DFT results

At the HSE06+D3(BJ) level, the neutral V_S defect (site 3 of 3) in WMoS3Se (space group #44) (24-atom supercell, referenced to the pure elements) (remark: doubtful: it includes the strain energy of another functional's geometry) shows a defect formation energy of 4.00 eV.
At the vdW-DF3-opt2 level, Au2In3 (space group #164) shows a density of states within about 0.4 eV of the Fermi energy of 0.380 states/eV per atom.
According to r2SCAN+D3(BJ), a neutral In-on-Na antisite (5-fold site) in Na2In2SiS6 (space group Cc) (44-atom cell) has a calculated largest energy gap near the Fermi level of 1.852 eV and a calculated HOMO-LUMO gap of 1.852 eV. In experiments on undoped Na2In2SiS6 (monoclinic, Cc), the band gap is 3.27 eV.
At the HISS level, a boron substitutional on copper in MgCu2SiS4 (space group Pmn2_1, orthorhombic) (substituted fraction x = 1/8) shows a calculated largest energy gap near the Fermi level of 2.919 eV and a calculated HOMO-LUMO gap of 2.919 eV. In the lab, undoped MgCu2SiS4 (orthorhombic, Pmn21) shows a band gap of 3.2 eV.
According to N12-SX, FeNiTi2O6 (space group #146) has a largest local spin magnetic moment μ_spin of 3.585 μB.
At the r2SCAN level, the (001) facet of Ti4O5 (space group #87) (4.1 Å thin film) shows a work function Φ of 2.26 eV.
According to PBEsol, the (110) facet of K2NaCrH6 (space group #225) (11.4 Å thin film) has a surface formation energy of 0.47 J m-2.
At the BEEF-vdW level, the (110) facet of RhPt2Pd8 (space group #12) (11.2 Å thin film) shows a work function Φ of 5.23 eV.